First-principles data

Calculations on a neutral vanadium vacancy (site 3 of 4) in V-Ru compound V15Ru (No. 221) (32-site supercell) with HISS yield a density of states within about 0.4 eV of the Fermi energy of 0.980 states/eV per atom. Calculations on Zr replacing Sc (next to 3 C) in C3OSc8 (No. 166) (substitution level 1/16) with r2SCAN+SOC yield a density of states within about 0.4 eV of the Fermi energy of 0.603 states/eV per atom.